1. H_O (one H in an O vacancy) in amorphous In2O3, modelled in 150-atom cells: HSE06 (relaxed in HSE06) (remark: a learned potential made the glass; not checked against measurements; the RPA puts such levels lower in energy; leaves out sites that trap nothing; some of its traps are shallow in r2SCAN, and may ionise in a larger cell) σ[ε(+1/-1)], site-to-site 0.50 eV, standard deviation of the (+1/-1) charge transition level over sites, after any downhill hop in each charge state 0.40 eV
2. amorphous gallium zinc oxide (1:2 Ga:Zn) with one O replaced by N: r2SCAN meta-GGA (remark: a learned potential made the glass; not checked against measurements, and a related check on crystals missed; a single hole may be bound too weakly) σ[ε(+1/0)], site-to-site 0.41 eV, σ[ε(0/-1)], site-to-site 0.27 eV, site-to-site spread (1σ) in the (+1/0) defect level position above E_v 0.42 eV, site-to-site spread (1σ) in the (0/-1) defect level position above E_v 0.31 eV